{"compound": "boron nitride", "space_group": "F-43m", "system": "hydrogen–carbon complex (Hᵢ–C_B), charge -1, spin 1/2, about Cs symmetry, nucleus: B with 4 N at 1.48 to 1.58 Å, 2.8 Å from the atom with the most spin, mean of 2 alike", "method": "HSE06", "remark": "this charge is never the stable one", "quadrupole coupling eQVzz/h of ¹¹B [MHz]": -0.91, "field-gradient asymmetry η": 0.24, "net spin on the atom (in its Voronoi cell) [electrons]": 0.008, "net s spin on the atom (in its PAW sphere) [electrons]": -0.002, "net p spin on the atom (in its PAW sphere) [electrons]": -0.001}